| Crystal | Case | Theory | Remark | Result |
|---|---|---|---|---|
| reconstructed amorphous Si3N4 with NH2 and NH, plus 5.2 HF per nm² | recoil ejection of NH3 from the surface, kick along the outward normal to the group NH3 as a whole, which has no covalent bonds to the surface and whose N lies 2.21 Å below the highest atom, 1.16 nm² cell at 0 K | PBEsol on r2SCAN geometries | not checked against measurements; a learned potential made the glass | energy to remove a neutral NH3 fragment to infinity without any relaxation 0.49 eV |
| reconstructed a-InGaZnO4 surface with OH | recoil ejection of OH from the surface, kick along the outward normal to the group OH as a whole, which has 2 O-Zn bonds to the surface and whose O lies 0.61 Å below the highest atom, 1.16 nm² cell at 0 K | r²SCAN | not checked against measurements; a learned potential made the glass | energy to remove a neutral OH fragment to infinity without any relaxation 4.90 eV |
| non-crystalline Al2O3 with OH, rearranged, then with 5.4 fluorine per nm² replacing OH | recoil ejection of AlF from the surface, kick along the outward normal to the group AlF as a whole, which has 2 Al-O and 2 Al-F bonds to the surface and whose Al lies 1.39 Å below the highest atom, 1.11 nm² cell at 0 K | r2SCAN+rVV10 on r2SCAN geometries | not checked against measurements; a learned potential made the glass | energy to remove a neutral AlF fragment to infinity without any relaxation 12.99 eV |
| pristine Mo(100) after an uptake of 10.1 Cl atoms nm⁻² | recoil ejection of Cl from the surface, kick along the outward normal to the Cl atom, which has 2 Cl-Mo bonds to the surface and is outermost, 0.79 nm² cell at 0 K | PBEsol on r2SCAN geometries | the same calculation in r2SCAN missed its lab check on differences between elements' cohesive energies | energy cost of removing a neutral chlorine atom with all atomic positions fixed 4.21 eV |
| Si(100)-(2×1), with one NH2 and one H on each dimer, and every NH2 on the same side of the row | recoil ejection of Si from the surface, kick along the outward normal to the Si atom, which has 4 Si-Si bonds to the surface and lies 3.49 Å below the highest atom, 1.18 nm² cell at 0 K | RPBE on r2SCAN geometries | the same calculation in r2SCAN missed its lab check on differences between elements' cohesive energies | energy cost of removing a neutral silicon atom with all atomic positions fixed 8.11 eV |
| initially bare Cu(100), then modified (added Cl: 3.9 per nm²) | recoil ejection of Cu from the surface, kick along the outward normal to the Cu atom, which has 8 Cu-Cu and 1 Cu-Cl bonds to the surface and lies 1.69 Å below the highest atom, 1.01 nm² cell at 0 K | RPBE on r2SCAN geometries | the same calculation in r2SCAN missed its lab check on differences between elements' cohesive energies | energy cost of removing a neutral copper atom with all atomic positions fixed 3.21 eV |
| GaAs(100)-(2×2), ending in As-S pairs | recoil ejection of AsS from the surface, kick along the outward normal to the group AsS as a whole with ligands that it shared with its neighbours, which has 2 As-Ga and 2 S-Ga bonds to the surface and whose As is outermost, 1.28 nm² cell at 0 K | PBEsol on r2SCAN geometries | not checked against measurements | energy to remove a neutral AsS fragment to infinity without any relaxation 7.04 eV |
| pristine Al(110) after an uptake of 4.4 Br atoms nm⁻² | recoil ejection of Br from the surface, kick along the outward normal to the Br atom, which has 1 Br-Al bond to the surface and is outermost, 0.90 nm² cell at 0 K | RPBE on r2SCAN geometries | the same calculation in r2SCAN missed its lab check on differences between elements' cohesive energies | energy cost of removing a neutral bromine atom with all atomic positions fixed 2.88 eV |
| rearranged form of amorphous HfO2 with F, then modified (O replaced by 2 F: 1.7 per nm²) | recoil ejection of HfF from the surface, kick along the outward normal to the group HfF as a whole, which has 5 Hf-O and 2 Hf-F bonds to the surface and whose Hf lies 3.35 Å below the highest atom, 1.19 nm² cell at 0 K | PBEsol on r2SCAN geometries | not checked against measurements; a learned potential made the glass | energy to remove a neutral HfF fragment to infinity without any relaxation 19.95 eV |
| initially bare Ge(100), with buckled dimers (p(2×2)), then modified (added HF: 1.6 per nm²) | recoil ejection of H from the surface, kick along the outward normal to the H atom, which has 1 H-Ge bond to the surface and lies 0.15 Å below the highest atom, 1.28 nm² cell at 0 K | HSE06 on r2SCAN geometries | the same calculation in r2SCAN missed its lab check on differences between elements' cohesive energies | energy cost of removing a neutral hydrogen atom with all atomic positions fixed 3.12 eV |
| Si–H-terminated α-cristobalite SiO2(101) (4.9 Si–H nm⁻²) | recoil ejection of Si from the surface, kick along the outward normal to the Si atom, which has 4 Si-O bonds to the surface and lies 2.36 Å below the highest atom, 1.63 nm² cell at 0 K | r2SCAN+rVV10 on r2SCAN geometries | not checked against measurements | energy cost of removing a neutral silicon atom with all atomic positions fixed 21.65 eV |
| pristine W(110) after an uptake of 4.7 F atoms nm⁻² | recoil ejection of WF2 from the surface, kick along the outward normal to the group WF2 as a whole with ligands that it shared with its neighbours, which has 10 W-W and 3 F-W bonds to the surface and whose W lies 1.52 Å below the highest atom, 0.85 nm² cell at 0 K | PBEsol on r2SCAN geometries | the same calculation in r2SCAN missed its lab check on differences between elements' cohesive energies | energy to remove a neutral WF2 fragment to infinity without any relaxation 13.88 eV |
| clean ZrN(100) surface | recoil ejection of Zr from the surface, kick along the outward normal to the Zr atom, which has 5 Zr-N bonds to the surface and lies 0.14 Å below the highest atom, 0.84 nm² cell at 0 K | r2SCAN+rVV10 on r2SCAN geometries | not checked against measurements; the free atom's calculated spin isn't the real one's | energy cost of removing a neutral zirconium atom with all atomic positions fixed 10.12 eV |
| fluorinated monoclinic ZrO2(-111), with 18.0 F per nm² | recoil ejection of F from the surface, kick 25° from the outward normal at a random open azimuth to the F atom, which has 1 F-Zr bond to the surface and is outermost, 1.33 nm² cell at 0 K | PBEsol on r2SCAN geometries | not checked against measurements | energy cost of removing a neutral fluorine atom with all atomic positions fixed 6.95 eV |
| initially bare cubic TaN(100), then modified (N replaced by O: 5.2 per nm²) | recoil ejection of N from the surface, kick along the outward normal to the N atom, which has 4 N-Ta bonds to the surface and lies 2.38 Å below the highest atom, 0.77 nm² cell at 0 K | r2SCAN+rVV10 on r2SCAN geometries | not checked against measurements; r2SCAN probably overstates the slab's magnetism | energy cost of removing a neutral nitrogen atom with all atomic positions fixed 8.80 eV |
| monolayer MoS2 with 5.7 O per nm² added | recoil ejection of SO3 from the surface, kick along the outward normal to the group SO3 as a whole with ligands that it shared with its neighbours, which has 1 S-Mo, 1 S-O and 1 O-Mo bonds to the surface and whose S lies 1.18 Å below the highest atom, 1.40 nm² cell at 0 K | PBEsol on r2SCAN geometries | not checked against measurements | energy to remove a neutral SO3 fragment to infinity without any relaxation 5.43 eV |
| clean In0.5Ga0.5As(110) surface | recoil ejection of As from the surface, kick 25° from the outward normal at a random open azimuth to the As atom, which has 2 As-In and 1 As-Ga bonds to the surface and is outermost, 1.46 nm² cell at 0 K | r2SCAN+rVV10 on r2SCAN geometries | not checked against measurements | energy cost of removing a neutral arsenic atom with all atomic positions fixed 5.38 eV |
| (2×1)-reconstructed Si0.5Ge0.5(100) surface with one H bonded to each dimer atom and 2.4 HF per nm² added afterward | recoil ejection of F from the surface, kick along the outward normal to the F atom, which has 1 F-Si bond to the surface and is outermost, 1.22 nm² cell at 0 K | PBEsol on r2SCAN geometries | not checked against measurements | energy cost of removing a neutral fluorine atom with all atomic positions fixed 7.00 eV |